DFT results

Task: estimate the r2SCAN result for Rh<sub>6</sub>Cr<sub>5</sub>Si (space group Immm).
Answer: shortest Rh–Si distance 2.46 Å, shortest Cr–Rh distance 2.55 Å and minimum Cr–Cr interatomic distance 2.66 Å